crystal	symmetry	system	theory	vacuum work function [eV]
(111)-oriented SrIrAs2 surface	Cmcm, orthorhombic	-	r²SCAN	3.98
Y3ZrO	P4/mmm	(111) surface	r2SCAN+rVV10	3.65
SrGaP	Pnma	(210) surface	r²SCAN	3.29
Mn2Fe3Al4	I4/mmm	(107) surface	r²SCAN	4.45